DFT results

Ca2Pd2Ge (space group Fdd2)
functional: r²SCAN
formation energy: -0.82 eV per atom

Sb2PoSe2 (space group R-3m)
functional: rev-vdW-DF2
cell volume per atom: 29.6 Å3/atom

Ba2NH (space group P-3m1)
functional: r2SCAN+rVV10
compression modulus: 35 GPa

TaHgAgSe$_{4}$ (space group I-4)
functional: r2SCAN with spin-orbit coupling
valley splitting Δ$_{v}$ of the valence band edge at the r²SCAN level: 0.000 meV

Pb$_{2}$Sb$_{2}$Te$_{5}$ (space group P-3m1)
functional: r2SCAN+rVV10
formation energy: -0.28 eV per atom

AgP$_{6}$I (space group P-1)
functional: r²SCAN
formation energy: -0.06 eV per atom

Mg$_{2}$BaS$_{3}$ (space group Cmc2$_{1}$)
functional: r²SCAN
compression modulus: 47 GPa

YbNiH3 (space group Pm-3m)
functional: phonons alone in r2SCAN, at 300 K
electron mean free path λ at room temperature (r2SCAN): 28.3 nm

cadmium(II) oxide (space group P4$_{2}$/mnm)
functional: HSE
calculated minimum direct band gap: 1.10 eV
crystal density: 6.25 g cm⁻³
ΔE vs. competing phases: 35 meV/atom
measured: CdO (Fm-3m): smallest direct gap = 2.22 eV (polycrystal, optical, degenerate n-type, annealed at 800 C, Burstein-shifted, photocurrent spectroscopy); CdO (rock-salt, Fm-3m): density = 8.2 g/cm³

Cu$_{3}$K$_{3}$P$_{2}$ (space group R-3m)
functional: r2SCAN+rVV10
calculated minimum direct band gap: 1.46 eV

CsCl-type TlSm
functional: PBEsol, fully quasi-harmonic
direction-averaged CLTE (PBEsol, full QHA, T = 300 K): 17.1 ppm/°C

HfCa$_{2}$O$_{4}$ (space group Pbam)
functional: an optimally tuned hybrid (PBE-based, with a spin-orbit correction)
min. direct gap minus E$_{g}$ (optimally tuned hybrid DFT): 0.00 eV